cubic Rh (Fm-3m), randomly distributed Ti_Rh substitutional defects, concentration of 12.0 per 100 host sites; GGA-PBEsol; electronic density of states at the Fermi energy, N(EF) 1.1 states/(eV atom)